First-principles data

MACE-MPA-0 (machine-learned potential) predicts that Ge5 S5 Sn1 Te1 (P3m1) (remark: doubtful: it relaxed to a cell whose proportions differ from the given one's by over 8%) has a single-crystal elastic constant C44 of 18.82 GPa, a VRH Poisson's ratio of 0.293, a polycrystalline P-wave velocity of 2.563 km/s, a transverse acoustic velocity v_T in polycrystalline form of 1.387 km/s and a Debye temperature from elastic wave velocities of 160.7 K.

PET-OMat-S (machine-learned potential) predicts that Mg1 Mn1 Sn1 (P4/nmm) has a single-crystal elastic constant C44 of 8.64 GPa, a VRH Poisson's ratio of 0.291, a polycrystalline P-wave velocity of 3.386 km/s, a transverse acoustic velocity v_T in polycrystalline form of 1.838 km/s and a Debye temperature from elastic wave velocities of 224.6 K.